Within DFT (PBE), hexagonal HfZrN2 (No. 187) is found to have an a of 3.171 Å, a lattice parameter c of 5.469 Å, a ρ of 10.38 g/cm³, an average distance from each atom to its closest neighbor of 2.278 Å and a minimum distance between any two atoms of 2.272 Å.

InGaPSb (P3m1) was studied in DFT (PBE), where its a equals 4.274 Å and its lattice parameter c equals 7.169 Å.